Simulation summary

An H atom (of a hydroxyl; nearest O at 0.974 and 2.27 Å; its O has In at 2.23 Å (which has 5 O), In at 2.28 Å (6 O), In at 2.52 Å (6 O)) at interstitial H (charge +1; as a hydroxyl; nearest metals In at 2.4 Å, In at 2.6 Å, Ga at 2.9 Å, In at 3.0 Å and Ga at 3.1 Å) in am-InGaZnO4 was studied in HSE06 on r2SCAN geometries (remark: such values missed their lab check, which had only other elements; a learned potential made the glass), where its nuclear quadrupole coupling constant C_Q of ²H equals 0.279 MHz and its asymmetry ηQ of the quadrupole coupling tensor equals 0.08.